[r2SCAN meta-GGA] Nb₄Fe₂In₅ [P2/m]: enthalpy of formation = -0.02 eV atom⁻¹